DFT results

DFT (PBEsol) run on single Mo adatom on the Ru(0001) surface whose outermost layer is one-quarter Cr (remark: the added element's arrangement is assumed) finished: closest Ru separation at the energetically most favourable adsorption site = 2.33 Å, had at the global-minimum site (zero at the clean surface's outermost atom) = 1.73 Å, net atomic charge from Bader analysis at the most stable site = 0.43 e, Hirshfeld spin moment (absolute value) of the adsorbed atom at its global-minimum adsorption site = 0.02 μ_B